[DFT-r2SCAN] Ti6FeZn (space group I4/mmm): interband ε2 at 3 eV = 18, interband ε2 at 5 eV = 5.8
[DFT-r2SCAN] Pd₂SmSi (space group Pnma, no. 62): interband ε2 at 3 eV = 12, interband ε2 at 5 eV = 7.6
[DFT-r2SCAN] Ir₄YLa₂Ge₃ (space group P4̄m2, no. 115): interband ε2 at 3 eV = 18, interband ε2 at 5 eV = 9.2
[DFT-r2SCAN] La2Ru2Cu (space group Immm): interband ε2 at 3 eV = 20, interband ε2 at 5 eV = 7.9
[DFT-r2SCAN] InNiZr (space group P6̄2m, no. 189): interband ε2 at 3 eV = 16, interband ε2 at 5 eV = 10
[r2SCAN+rVV10] Bi₂AuBa₅O (space group P4/mmm, no. 123): interband ε2 at 3 eV = 7.2, interband ε2 at 5 eV = 5.6
[DFT-r2SCAN] AlIrRuFe (space group F4̄3m, no. 216): interband ε2 at 0.5 eV = 26, interband ε2 at 0.75 eV = 13, interband ε2 at 1 eV = 16, interband ε2 at 1.25 eV = 12, interband ε2 at 1.5 eV = 11, interband ε2 at 2 eV = 28
[DFT-r2SCAN] Sc₅AsS₅ (space group C2/m, no. 12): interband ε2 at 3 eV = 5.0, interband ε2 at 5 eV = 7.2